{"formula": "IrNiGe2Si2", "sg": "R-3m, no. 166", "xc": "GGA-PBEsol", "formation energy [eV/atom]": -0.3}